DFT results

GaAl₂As₃ in No. 119 (under biaxial strain of +2% in the (001) plane) was studied in MACE-MPA-0 (machine-learned potential), where its V/N equals 23.9 Å³ per atom.
In₃GaTe₂S₂ in No. 156 was studied in optB88-vdW, where its V/N equals 30.8 Å³ per atom.
Within GFN1-xTB (tight binding), PbSi₅C₆ in No. 156 (under biaxial strain of -1.2% in the (0001) plane) is found to have a V/N of 11.9 Å³ per atom.
PdZnP₄ in No. 7 (uniaxial [001] strain of -1%) was studied in PBEsol, where its V/N equals 16.6 Å³ per atom.